Computed values

r2SCAN run on BePH [P4/nmm] finished: calculated density = 1.69 g/cm³, formation energy with respect to competing phases = 67 meV/atom, cohesive energy Ec = 3.35 eV atom⁻¹
r2SCAN+rVV10 run on TlTaCl6 [P-1] finished: calculated density = 4.58 g/cm³, formation energy with respect to competing phases = 22 meV/atom, cohesive energy Ec = 3.90 eV atom⁻¹
r2SCAN run on Ti2O3(OH)2·2H2O [P-1] finished: calculated density = 2.66 g/cm³, formation energy with respect to competing phases = 46 meV/atom, cohesive energy Ec = 4.80 eV atom⁻¹
r2SCAN+rVV10 run on Cs2PtI6 [I4mm] finished: calculated density = 5.58 g/cm³, formation energy with respect to competing phases = 55 meV/atom, cohesive energy Ec = 2.71 eV atom⁻¹